InSnO3 (P-31m)
functional: DFT (r2SCAN)
lattice thermal conductivity along the a axis at 300 K from the Boltzmann transport equation with r2SCAN: 24.79 W/m-K
component of the lattice thermal conductivity tensor along b at 300 K (DFT-r2SCAN, BTE): 24.79 W/m-K
r2SCAN BTE lattice thermal conductivity along c at 300 K: 9.95 W/m-K
phonon mean free path at 50% cumulative lattice thermal conductivity at 300 K (BTE, r2SCAN): 244.4 nm
isotropic average of the lattice thermal conductivity tensor at 300 K without isotopic disorder (phonon Boltzmann equation, r2SCAN meta-GGA): 20.07 W/m-K
Γ_4ph/Γ_total of heat-carrying phonons at 300 K (r2SCAN, BTE): 5.0 %

monoclinic La4Mg3Co2 (P2/m)
functional: DFT (r2SCAN)
calculated density: 5.02 g/cc
formation energy ΔE_cp relative to the most competing phases: 55 meV per atom
cohesive energy: 3.42 eV per atom
electronic density of states at the Fermi level N(E_F): 0.82 per eV per atom

trigonal CeMnTeO6 (P-31c)
functional: r2SCAN+U
Λ_50 (r2SCAN+U phonon BTE, 300 K): 29.1 nm
r2SCAN+U BTE 4ph share of heat-carrying phonon scattering at T = 300 K: 2.3 %

monoclinic Ga6SnTe10 (C2)
functional: DD-r2SCANH with spin-orbit coupling
energy by which the lowest direct gap exceeds the band gap with the DD-r2SCANH functional: 0.10 eV